Computed values

La2TeO6 [R-3] by DFT-PBEsol -> directional harmonic mean hole mass ⟨1/mh*⟩⁻¹ 1.843 m₀
normal spinel Al2MgO4, -0.5% (001) biaxial strain by rigid-ion Morse (force field) -> E_strain 0.297 meV/atom, mean in-plane stress σ∥ (positive = tensile) -1.033 GPa
LaLiCs2Cl6 [P4/mmm] by PET-MAD-S 1.6 (machine-learned potential) (remark: without LO-TO splitting) -> highest Γ-point phonon frequency 279 cm^-1
Ni3Ru [Pmmn] by DFT (LDA) -> average DOS within approximately ±0.2 eV of the Fermi level 1.749 states/eV per atom
double perovskite TaAlSr2O6 [Fm-3m] by DFT-PBE -> V/N 12.1 Å3/atom
Cu2NiCo2 [R3m], -1.5% (0001) biaxial strain by EAM (force field) -> V/N 11.1 Å3/atom
V2TiZrN4 [P2/m] by SCAN (remark: doubtful) -> average DOS within approximately ±0.2 eV of the Fermi level 0.514 states/eV per atom
ordered In0.5Ga0.5Te [R3m] by PBE+D3(BJ) -> formation enthalpy -0.27 eV atom⁻¹